Simulation summary

[HSE06 ΔSCF on r²SCAN+rVV10 geometries] α-cristobalite SiO₂(101) with 4.9 Q³ silanols/nm², O atom (in C4H12NO3Si; bonded to H and O; donating an H bond to O) of the adsorbed product of the step O-SiH2(NEt2)* + O3 → O-SiH2(NEtCHMe-OOOH)* (earlier: SiH2(NEt2)2 binds at O-H and loses NEt2 as HNEt2), adsorbed at a surface density of 0.61 × 10¹⁴ per cm² (remark: its lab check passed, but had no case like this; the product may have lower forms; less sure, as electrons probably drifted into a level that the hole pulls down): core-level O 1s binding energy (from the vacuum level of the adsorbate-free surface, calibrated to one measured line) = 539.61 eV, core-level O 1s binding-energy shift (relative to the substrate's own line) = 1.66 eV